Calculated properties

With r2SCAN, we obtain for bcc W Σ5 (310)[001] symmetrical tilt grain boundary with F impurity (one solute atom per 0.79 nm²) (remark: this method missed its lab check) a segregation energy from a substitutional site in bulk W (negative if bound) (most stable site) of -2.91 eV.